Calculated properties

Task: estimate the r2SCAN+U+rVV10 shifted to the HSE06 gap result for KSn2VCl8 (P-1).
Answer: computed onset above band gap 0.53 eV, onset of direct absorption at 10 per μm 4.21 eV, direct absorption at 589 nm 0.00 per μm and efficiency of an ideal solar cell 0.5 μm thick by direct absorption 5.2 %

Task: estimate the r2SCAN+rVV10 result for C4H10Cl2CuN2O4 (C2/c).
Answer: electrons per atom (filled shells, N 2p) 3.6, band centre from the valence band top (filled shells, N 2p) -5.47 eV, electrons per atom (filled shells, H 1s) 0.5, band centre from the valence band top (filled shells, H 1s) -6.44 eV, electrons per atom (filled shells, Cu 3d) 9.3 and band centre from the valence band top (filled shells, Cu 3d) -1.86 eV